PBEsol run on tetragonal P42/nmc Hf0.5Zr0.5O2 with Sr and W substituting 3.12% and 3.12% of the cations, respectively, σ = 0, single SQS configuration, Hf15Zr15SrWO64 (remark: the same calculation in r2SCAN+rVV10 missed its lab check) finished: energy relative to the polar Pca21 phase = 29.9 meV per formula unit
PBEsol run on antipolar orthorhombic (Pbca) ZrO2 with Ca on 6.25% of the cation sites and W on 6.25% of the cation sites, stress-free, one quasi-random Zr28Ca2W2O64 cell (remark: not checked against measurements) finished: energy relative to the polar Pca21 phase = -10.2 meV per formula unit
r2SCAN run on tetragonal P42/nmc ZrO2 with Ca and Ta substituting 6.25% and 12.5% of the cations, respectively, σ = 0, single SQS configuration, Zr26Ta4Ca2O64 (remark: the same calculation in r2SCAN+rVV10 missed its lab check; the tetragonal cell has distorted in this method) finished: energy relative to the polar Pca21 phase = 17.4 meV per formula unit
r2SCAN+rVV10 run on tetragonal (P42/nmc) phase of ZrO2 with cation-site La on 3.12% of cation sites and anion-site H on 1.56% of anion sites, σ = 0, single SQS configuration, Zr31LaO63H (remark: this method missed its lab check) finished: energy relative to the polar Pca21 phase = 31.5 meV per formula unit
LDA run on antipolar o-Hf0.5Zr0.5O2 (Pbca) with 6.25% of cation sites occupied by Ge and 6.25% by Ti, σ = 0, single SQS configuration, Hf14Zr14Ge2Ti2O64 (remark: not checked against measurements) finished: energy relative to the polar Pca21 phase = 10.8 meV per formula unit
LDA run on antipolar orthorhombic HfO2 (space group Pbca) with an anion-site C fraction of 1.56% and a compensating O-site vacancy fraction of 1.56%, fully relaxed Hf32CO62 supercell (remark: not checked against measurements) finished: energy relative to the polar Pca21 phase = -15.4 meV per formula unit
r2SCAN+rVV10 run on monoclinic HfO2, space group P21/c, doped with praseodymium (12.5% of cation sites) and containing 3.12% compensating oxygen vacancies, σ = 0, single SQS configuration, Hf28Pr4O62 (remark: not checked against measurements; the polar phase is strongly distorted) finished: energy relative to the polar Pca21 phase = -8.8 meV per formula unit
r2SCAN+rVV10 run on tetragonal (P42/nmc) ZrO2 with Al on 6.25% of the cation sites and W on 3.12% of the cation sites, stress-free, one quasi-random Zr29Al2WO64 cell (remark: this method missed its lab check; the tetragonal cell is distorted, and is tetragonal only on average) finished: energy relative to the polar Pca21 phase = -13.9 meV per formula unit
r2SCAN run on monoclinic (P21/c) Hf0.5Zr0.5O2 with N on 1.56% of the anion sites and F on 1.56% of the anion sites, σ = 0, single SQS configuration, Hf16Zr16O62NF (remark: not checked against measurements) finished: energy relative to the polar Pca21 phase = -58.2 meV per formula unit
r2SCAN+rVV10 run on non-polar orthorhombic (Pbcn) HfO2 with La on 12.5% of the cation sites and compensating vacancies on 3.12% of the O sites, with the dopants clustered on neighbouring sites, fully relaxed Hf28La4O62 supercell (remark: not checked against measurements; the polar phase is strongly distorted) finished: energy relative to the polar Pca21 phase = 73.0 meV per formula unit
PBEsol run on HfO2:Sc,W (12.5 and 6.25 cat%, respectively) in the monoclinic P21/c phase, σ = 0, single SQS configuration, Hf26Sc4W2O64 (remark: not checked against measurements) finished: energy relative to the polar Pca21 phase = -68.8 meV per formula unit
r2SCAN+rVV10 run on antipolar o-Hf0.5Zr0.5O2 (Pbca) with 6.25% of cation sites occupied by Al and 6.25% by P, σ = 0, single SQS configuration, Hf14Zr14Al2P2O64 (remark: not checked against measurements) finished: energy relative to the polar Pca21 phase = 30.7 meV per formula unit
PBEsol run on Hf0.5Zr0.5O2:Sc,V (9.38 and 9.38 cat%, respectively) in the monoclinic P21/c phase, σ = 0, single SQS configuration, Hf13Zr13Sc3V3O64 (remark: not checked against measurements) finished: energy relative to the polar Pca21 phase = -42.6 meV per formula unit
HSE06 on r2SCAN+rVV10 geometries run on Sc/Cl co-doped ZrO2 (antipolar o-phase, Pbca, 3.12% Sc on cation sites, 1.56% Cl on anion sites), σ = 0, single SQS configuration, Zr31ScO63Cl (remark: not checked against measurements) finished: energy relative to the polar Pca21 phase = -8.5 meV per formula unit
HSE06 on r2SCAN+rVV10 geometries run on monoclinic (P21/c) ZrO2 with N on 1.56% of the anion sites and H on 1.56% of the anion sites, fully relaxed Zr32O62NH supercell (remark: not checked against measurements) finished: energy relative to the polar Pca21 phase = -70.2 meV per formula unit
HSE06 on r2SCAN+rVV10 geometries run on HfO2:Y,Mo (6.25 and 3.12 cat%, respectively) in the monoclinic P21/c phase, σ = 0, single SQS configuration, Hf29Y2MoO64 (remark: not checked against measurements) finished: energy relative to the polar Pca21 phase = -59.6 meV per formula unit
PBEsol run on m-HfO2 (space group P21/c) with substitutional La at 3.12% of cation sites and H at 1.56% of anion sites, σ = 0, single SQS configuration, Hf31LaO63H (remark: not checked against measurements) finished: energy relative to the polar Pca21 phase = -46.0 meV per formula unit
PBEsol run on (Al,Mo)-codoped HfO2 in the non-polar Pbcn phase, with Al on 12.5% and Mo on 6.25% of cation sites, σ = 0, single SQS configuration, Hf26Al4Mo2O64 (remark: not checked against measurements) finished: energy relative to the polar Pca21 phase = -16.4 meV per formula unit
HSE06 on r2SCAN+rVV10 geometries run on antipolar o-HfO2 (Pbca) with 9.38% of cation sites occupied by Ga and 9.38% by V, σ = 0, single SQS configuration, Hf26Ga3V3O64 (remark: not checked against measurements) finished: energy relative to the polar Pca21 phase = 54.1 meV per formula unit
r2SCAN+rVV10 run on antipolar Pbca Hf0.5Zr0.5O2 co-doped with 3.12% Al and 3.12% Gd on the cation sublattice and charge-compensated by 1.56% vacancies on the O sublattice, σ = 0, single SQS configuration, Hf15Zr15AlGdO63 (remark: not checked against measurements) finished: energy relative to the polar Pca21 phase = -18.0 meV per formula unit
HSE06 on r2SCAN+rVV10 geometries run on monoclinic (P21/c) Hf0.5Zr0.5O2 with Tm on 12.5% of the cation sites and compensating vacancies on 3.12% of the O sites, stress-free, one quasi-random Hf14Zr14Tm4O62 cell (remark: not checked against measurements) finished: energy relative to the polar Pca21 phase = -41.4 meV per formula unit
r2SCAN run on Ag-doped tetragonal (P42/nmc) Hf0.5Zr0.5O2 with Ag on 6.25% of cation sites and compensating vacancies on 4.69% of O sites, σ = 0, single SQS configuration, Hf15Zr15Ag2O61 (remark: the same calculation in r2SCAN+rVV10 missed its lab check; the tetragonal cell is distorted, and is tetragonal only on average) finished: energy relative to the polar Pca21 phase = -16.4 meV per formula unit
r2SCAN run on antipolar o-HfO2 (Pbca) with 3.12% of cation sites occupied by Al and 3.12% by V, σ = 0, single SQS configuration, Hf30AlVO64 (remark: not checked against measurements) finished: energy relative to the polar Pca21 phase = -2.5 meV per formula unit
r2SCAN+rVV10 run on antipolar o-HfO2 (Pbca) with 6.25% of cation sites occupied by Al and 3.12% by Mo, σ = 0, single SQS configuration, Hf29Al2MoO64 (remark: not checked against measurements) finished: energy relative to the polar Pca21 phase = -3.2 meV per formula unit
HSE06 on r2SCAN+rVV10 geometries run on Tm-doped tetragonal (P42/nmc) ZrO2 with Tm on 18.8% of cation sites and compensating vacancies on 4.69% of O sites, σ = 0, single SQS configuration, Zr26Tm6O61 (remark: the same calculation in r2SCAN+rVV10 missed its lab check; the polar phase is strongly distorted; nearer to cubic than to tetragonal) finished: energy relative to the polar Pca21 phase = -58.4 meV per formula unit
r2SCAN run on tetragonal (P42/nmc) ZrO2 with Sr on 3.12% of the cation sites and Ta on 6.25% of the cation sites, stress-free, one quasi-random Zr29Ta2SrO64 cell (remark: the same calculation in r2SCAN+rVV10 missed its lab check) finished: energy relative to the polar Pca21 phase = 23.2 meV per formula unit
r2SCAN+rVV10 run on tetragonal P42/nmc HfO2 with Ca and Mo substituting 3.12% and 3.12% of the cations, respectively, σ = 0, single SQS configuration, Hf30CaMoO64 (remark: this method missed its lab check) finished: energy relative to the polar Pca21 phase = 45.7 meV per formula unit
r2SCAN+rVV10 run on antipolar orthorhombic (Pbca) HfO2 with Mg on 6.25% of the cation sites and Ta on 12.5% of the cation sites, stress-free, one quasi-random Hf26Ta4Mg2O64 cell (remark: not checked against measurements) finished: energy relative to the polar Pca21 phase = -13.1 meV per formula unit
LDA run on vacancy-compensated Tb-doped ZrO2 in the antipolar Pbca structure, 6.25% Tb on cation sites, 1.56% V_O on O sites, σ = 0, single SQS configuration, Zr30Tb2O63 (remark: not checked against measurements) finished: energy relative to the polar Pca21 phase = -8.3 meV per formula unit
LDA run on Hf0.5Zr0.5O2:Si,Ce (3.12 and 3.12 cat%, respectively) in the monoclinic P21/c phase, σ = 0, single SQS configuration, Hf15Zr15SiCeO64 (remark: not checked against measurements) finished: energy relative to the polar Pca21 phase = -27.2 meV per formula unit
r2SCAN+rVV10 run on m-ZrO2 (space group P21/c) with substitutional Ta at 6.25% of cation sites and N at 3.12% of anion sites, σ = 0, single SQS configuration, Zr30Ta2O62N2 (remark: not checked against measurements) finished: energy relative to the polar Pca21 phase = -40.5 meV per formula unit
HSE06 on r2SCAN+rVV10 geometries run on Hf0.5Zr0.5O2:La,W (12.5 and 6.25 cat%, respectively) in the monoclinic P21/c phase, σ = 0, single SQS configuration, Hf13Zr13La4W2O64 (remark: not checked against measurements; the monoclinic phase is strongly distorted) finished: energy relative to the polar Pca21 phase = -56.6 meV per formula unit